With optB88-vdW//rev-vdW-DF2, we obtain for N2H4 adsorbed on Ru(0001) precovered with 1.3 dmbd per nm² (1.59 nm² cell, dmbd: 2,3-dimethylbutadiene) (remark: the same calculation in rev-vdW-DF2 missed its lab check on clean surfaces) a binding energy to the surface (negative if bound) of -1.42 eV.
Calculations on SiHI3 on Co/Si-terminated CoSi2(110) with rev-vdW-DF2 (remark: this method missed its lab check; some starts fell apart, so it may be short-lived) yield a binding energy to the surface (negative if bound) of -1.10 eV and a formation energy E_f with respect to gaseous HI, SiH4 and H2 of -3.12 eV.
Calculations on InMe3 adsorbed on α-cristobalite SiO2(101) with 4.9 Cl per nm² (non-dissociative adsorption, θ = 0.61 nm⁻²) with rev-vdW-DF2//r2SCAN+rVV10 (remark: not checked against measurements) yield a ΔE_ads (negative means binding) of -0.37 eV.
With r2SCAN+rVV10, we obtain for Ta(NMe2)5 adsorbed on hydroxylated β-Ga2O3(010), with 5.8 terminal OH and 5.8 bridging OH per nm² (non-dissociative adsorption, θ = 0.73 nm⁻²) (remark: not checked against measurements) a ΔE_ads (negative means binding) of -1.16 eV.
Calculations on MoF6 adsorbed on Mo(110) precovered with 10.7 CO per nm² (1.12 nm² cell) with rev-vdW-DF2 (remark: this method missed its lab check on clean surfaces) yield a binding energy to the surface (negative if bound) of -0.21 eV and a change in E_ads with respect to the pristine surface (positive = less strongly bound) of 2.39 eV.
Calculations on B2H6 adsorbed on GaN(0001), with OH on three in four of the top Ga atoms and H2O on the rest (coverage 0.95 per nm², intact) with ωB97M-V//r2SCAN+rVV10 (remark: not checked against measurements; the slab has an unscreened polarization field; the surface is metastable, as it has a lower form; at best metastable, as a reacted form is lower in r2SCAN+rVV10) yield a ΔE_ads (negative means binding) of -0.32 eV.
With r2SCAN+rVV10, we obtain for HfCp(NMe2)3 adsorbed on aminated monoclinic HfO2(001), with 3.8 bridging NH2 and 3.8 bridging OH per nm² (non-dissociative adsorption, θ = 0.95 nm⁻²) (remark: not checked against measurements; the surface is metastable, as it has a lower form) a ΔE_ads (negative means binding) of -1.09 eV.
Calculations on Ni(iPr-amd)2 adsorbed on Al/Ni-terminated NiAl(110) precovered with 4.9 C2H5 per nm² (1.64 nm² cell, iPr-amd: N,N'-diisopropylacetamidinate) with r2SCAN+rVV10//rev-vdW-DF2 (remark: the same calculation in rev-vdW-DF2 missed its lab check on clean surfaces) yield a binding energy to the surface (negative if bound) of -1.00 eV.
With rev-vdW-DF2, we obtain for Hhfac adsorbed on Rh(100) (Hhfac: hexafluoroacetylacetone (enol)) (remark: this method missed its lab check) a binding energy to the surface (negative if bound) of -2.41 eV and a formation energy relative to H2O(g), CH4(g), HF(g) and H2(g) of 7.34 eV.
Calculations on NO on the Ge(100)-(2×1):Cl surface, one Cl on every dimer atom (non-dissociative adsorption, θ = 0.78 nm⁻²) with rev-vdW-DF2//r2SCAN+rVV10 (remark: not checked against measurements; at best metastable, as a reacted form is lower in r2SCAN+rVV10) yield a ΔE_ads (negative means binding) of -0.12 eV.
With RPBE//rev-vdW-DF2, we obtain for cod adsorbed on Al/Cu-terminated θ-CuAl2(101) (cod: 1,5-cyclooctadiene) (remark: the same calculation in rev-vdW-DF2 missed its lab check) a binding energy to the surface (negative if bound) of 0.27 eV and an E_form using CH4 gas and H2 gas as references of 9.57 eV.
With RPBE//rev-vdW-DF2, we obtain for HCHO on the Ir(111) surface at a hexafluoroacetylacetonate precoverage of 1.9 nm⁻² (1.61 nm² cell, hfac: hexafluoroacetylacetonate) (remark: the same calculation in rev-vdW-DF2 missed its lab check on clean surfaces) a binding energy to the surface (negative if bound) of -0.05 eV.